When POCl2F (Pnma) is calculated with r2SCAN+rVV10, the volume per atom is 21 A^3/atom. When Pb (Fm-3m) (resistance: 4, gap: 0.97) is calculated with a qubit's simulation, the qubit's frequency is 34.9 GHz.